Computed values

At the HSE06 on r²SCAN+rVV10 geometries level, tetragonal (P42/nmc) Hf0.5Zr0.5O2 with Sr on 3.12% of the cation sites and compensating vacancies on 1.56% of the O sites (clamped to the polar phase's (111) plane at 0% biaxial strain, in its own lowest orientation, one quasi-random Zr16Hf15SrO63 cell) (remark: not checked against measurements) shows a calculated band gap E<sub>g</sub> (counting any defect levels) of 5.70 eV.

At the HSE06 level, magnesium-doped Hf<sub>0.5</sub>Zr<sub>0.5</sub>O<sub>2</sub>, monoclinic P21/c polymorph, 6.25% cation-site substitution, 3.12% of O sites vacant as compensation (cell and ions relaxed to zero stress, single Hf<sub>15</sub>Zr<sub>15</sub>Mg<sub>2</sub>O<sub>62</sub> SQS cell) (remark: not checked against measurements) shows a calculated band gap E<sub>g</sub> (counting any defect levels) of 5.27 eV.

According to HSE06 on r²SCAN+rVV10 geometries, rock salt Ga0.75Sc0.25N with Al on 50% of the cation sites (stress-free, one quasi-random Al24Sc12Ga12N48 cell) (remark: this method missed its lab check) has a calculated band gap E<sub>g</sub> (counting any defect levels) of 3.24 eV.

According to r2SCAN, AlN (wurtzite), In content 16.7% of cation sites (cell and ions relaxed to zero stress, single Al<sub>40</sub>In<sub>8</sub>N<sub>48</sub> SQS cell) (remark: the same calculation in HSE06 missed its lab check) has a calculated band gap E<sub>g</sub> (counting any defect levels) of 3.42 eV.

At the LDA level, (Zn, Hf)-codoped w-Al<sub>0.67</sub>Sc<sub>0.33</sub>N with Zn on 8.33% and Hf on 8.33% of cation sites (cell and ions relaxed to zero stress, single Al<sub>24</sub>Sc<sub>16</sub>Hf<sub>4</sub>Zn<sub>4</sub>N<sub>48</sub> SQS cell) (remark: the same calculation in HSE06 missed its lab check) shows a calculated band gap E<sub>g</sub> (counting any defect levels) of 2.07 eV.

According to LDA, (Gd, F)-codoped Pbcn HfO<sub>2</sub> with 3.12% of the cations replaced by Gd and 1.56% of the anions by F (cell and ions relaxed to zero stress, single Hf<sub>31</sub>GdO<sub>63</sub>F SQS cell) (remark: not checked against measurements; 4f levels left out) has a calculated band gap E<sub>g</sub> (counting any defect levels) of 4.85 eV.

At the HSE06 on r²SCAN+rVV10 geometries level, layered hexagonal (held flat) Al0.67Sc0.33N with Y on 8.33% of the cation sites (clamped to the wurtzite phase's (0001) plane at 0% biaxial strain, one quasi-random Al28Sc16Y4N48 cell) (remark: this method missed its lab check) shows a calculated band gap E<sub>g</sub> (counting any defect levels) of 2.18 eV.

According to HSE06, monoclinic (P21/c) Hf0.5Zr0.5O2 with La on 6.25% of the cation sites, compensating vacancies on 1.56% of the O sites and uncompensated vacancies on 3.12% of the O sites (stress-free, one quasi-random Hf15Zr15La2O61 cell) (remark: not checked against measurements) has a calculated band gap E<sub>g</sub> (counting any defect levels) of 1.30 eV.

According to HSE06 on r²SCAN+rVV10 geometries, zinc blende AlN doped with 16.7% Sb on the cation sites (cell and ions relaxed to zero stress, single Al<sub>40</sub>Sb<sub>8</sub>N<sub>48</sub> SQS cell) (remark: this method missed its lab check) has a calculated band gap E<sub>g</sub> (counting any defect levels) of 1.34 eV.

According to r2SCAN, strontium-doped ZrO<sub>2</sub>, monoclinic P21/c polymorph, 6.25% cation-site substitution, 3.12% of O sites vacant as compensation (epitaxial constraint: polar phase (111), biaxial strain +2%, orientation of lowest energy for this phase, 1 SQS, Zr<sub>30</sub>Sr<sub>2</sub>O<sub>62</sub>) (remark: not checked against measurements) has a calculated band gap E<sub>g</sub> (counting any defect levels) of 3.84 eV.

According to HSE06, gadolinium- and fluorine-doped tetragonal ZrO<sub>2</sub> (space group P42/nmc) with Gd on 6.25% of the cation sites and F on 3.12% of the anion sites (cell and ions relaxed to zero stress, single Zr<sub>30</sub>Gd<sub>2</sub>O<sub>62</sub>F<sub>2</sub> SQS cell) (remark: not checked against measurements; 4f levels left out) has a calculated band gap E<sub>g</sub> (counting any defect levels) of 5.75 eV.

According to PBEsol, zinc blende Al0.75Sc0.25N with Y on 12.5% of the cation sites (stress-free, one quasi-random Al30Sc12Y6N48 cell) (remark: the same calculation in HSE06 missed its lab check) has a calculated band gap E<sub>g</sub> (counting any defect levels) of 2.53 eV.

At the r²SCAN+rVV10 level, Ba-substituted perovskite SrTiO<sub>3</sub> (3 Ba on Sr sites per 4 formula units) (lowest arrangement found, (001) film at -2% biaxial strain, space group P4mm) (remark: not checked against measurements; for one orientation of the dopants) shows a calculated band gap E<sub>g</sub> of 2.27 eV.

According to LDA, rutile TiO<sub>2</sub> with 1 Ti replaced by Al and 1 by Ta in a supercell of 8 formula units (fully strained (110) epilayer on IrO<sub>2</sub>, lowest-energy configuration sampled, SG Cm) (remark: not checked against measurements; for one orientation of the dopants) has a calculated band gap E<sub>g</sub> of 2.08 eV.

At the HSE06 on r²SCAN+rVV10 geometries level, perovskite BaTiO3 ((110) film at 0% biaxial strain, space group R3m) (remark: not checked against measurements) shows a calculated band gap E<sub>g</sub> of 3.87 eV.

According to rev-vdW-DF2, a vdW heterobilayer (top layer PtS<sub>2</sub>, bottom layer HfS<sub>2</sub>, 0° twist, AbC AbC stacking) (stacking sequence read from the bottom up, capital letters denote anions, lattice-matched by strain) (remark: not checked against measurements) has a calculated band gap E<sub>g</sub> of 0.83 eV.